DFT results

Calculations on Sr4N2IF (space group R-3m, No. 166) with HSE06 yield a calculated smallest direct gap of 2.69 eV, a calculated band gap with SOC of 2.54 eV and a calculated lowest direct energy gap with spin–orbit effects of 2.62 eV.
Calculations on VSe2O6 (space group P4cc, No. 103) with HSE06 yield a calculated smallest direct gap of 3.36 eV.
Calculations on K2CrHf2S6 (space group C2/m, No. 12) with r2SCAN yield a calculated smallest direct gap of 0.49 eV and a calculated band gap with SOC of 0.45 eV.
Calculations on davidlloydite (Zn3(AsO4)2·4H2O) with HSE06 yield a calculated smallest direct gap of 5.24 eV and a calculated band gap with SOC of 5.19 eV.
With HSE06, we obtain for K2WCl4F2 (space group C2/m, No. 12) a calculated smallest direct gap of 1.83 eV.
With r2SCAN, we obtain for Sr4AlTaO8 (space group Cmmm, No. 65) a calculated smallest direct gap of 4.09 eV and a calculated band gap with SOC of 3.91 eV.
Calculations on MnWO4 (manganese tungsten oxide) (space group I-4m2, No. 119) with HSE06 yield a calculated smallest direct gap of 0.40 eV.
With HSE06, we obtain for C8H9N3O2 (space group P-1, No. 2) a calculated smallest direct gap of 4.40 eV and a calculated band gap with SOC of 4.27 eV.
Calculations on C8H10O8 (space group P2_1/c, No. 14) with r2SCAN+rVV10 yield a calculated smallest direct gap of 2.29 eV.
With HSE06, we obtain for As2Se3 (diarsenic triselenide) (space group P-3m1, No. 164) a calculated smallest direct gap of 0.89 eV and a calculated band gap with SOC of 0.82 eV. Experiment gives As2Se3 (phase not stated) a smallest direct gap of 2.0 eV (single crystal, 300 K, optical absorption). Experiment gives As2Se3 (amorphous) an optical gap of 1.77 eV.
Calculations on Rb2NaZn2H5C4O14 (space group P2_1/c, No. 14) with r2SCAN+rVV10 yield a calculated smallest direct gap of 4.93 eV.
With HSE06, we obtain for Ba5Cr5O14 (space group C2/m, No. 12) a calculated smallest direct gap of 1.89 eV.
Calculations on Mg2CrWO6 (space group P1, No. 1) with r2SCAN+U yield a calculated smallest direct gap of 1.41 eV and a calculated band gap with SOC of 1.29 eV.
Calculations on Zn3PCl3 (space group Pm, No. 6) with HSE06 yield a calculated smallest direct gap of 2.74 eV and a calculated band gap with SOC of 2.74 eV.
With HSE06, we obtain for RbBa4P3O (space group I4/mcm, No. 140) a calculated smallest direct gap of 1.99 eV and a calculated band gap with SOC of 1.83 eV.
Calculations on Sr4SnN4 (space group P-1, No. 2) with HSE06 yield a calculated smallest direct gap of 1.74 eV, a calculated band gap with SOC of 1.65 eV and a calculated lowest direct energy gap with spin–orbit effects of 1.74 eV.